Computed values

r2SCAN meta-GGA run on Fe2 Mn1 Ni5 Pd4 (space group Pmm2) finished: DOS near E_F (about ±0.4 eV) = 0.550 states/eV per atom, spin polarization near the Fermi level = -49.75 %, maximum spin magnetic moment on a single atom = 3.772 Bohr magnetons